Computed values

At the r²SCAN level, a neutral Sc vacancy (site 2 of 3) in Sc3InGa2N6 (Cm) (24-atom cell) shows a total spin moment ms of the cell of 3 μ_B and a max. atomic spin moment ms of 0.529 μ_B. According to GGA-PBEsol, Pb4S2SeTe (C2/m) has a Hill-averaged shear modulus GH of 29.65 GPa, a VRH-averaged elastic modulus E of 75.13 GPa, a Hill-averaged Poisson ratio of 0.267, a vL (polycrystal) of 3.392 km/s and a polycrystalline transverse sound velocity of 1.913 km/s.